At the LAK level, layered perovskite Sr2MoO4 (at 4 GPa) shows a density of states within about 0.2 eV of the Fermi level of 0.315 states/eV per atom.